* CsRb3Tl2Cl10 (space group Pmm2): GGA-PBEsol (remark: doubtful: the cell and its end members may not have kept one structure) enthalpy of mixing ΔH_mix from the I4mm end members Cs2TlCl5 and Rb2TlCl5 0.456 meV/atom
* CsRbTlCl5 (space group Imm2): HSE enthalpy of mixing ΔH_mix from the I4mm end members Cs2TlCl5 and Rb2TlCl5 1.852 meV/atom